crystal	symmetry	case	functional	remark	surface energy [J/m2]
ordered Mg0.2Cd0.2Zn0.6Te	Cm	(010)-oriented surface, 4.4 Å slab	HSE06	-	0.22
Mn2Zr2CGe2	I4/mmm	(100)-oriented surface, 9.5 Å slab	HSE03	doubtful: it includes the strain energy of another functional's geometry	1.73
LaSbO4 (lanthanum orthoantimonate)	I4_1/a	(001)-oriented surface, 11.6 Å slab	HSE06	-	0.77
Mn	P63/mmc	(0001) surface, 5.9 Å film	PET-MAD-S 1.6 (machine-learned potential)	-	3.21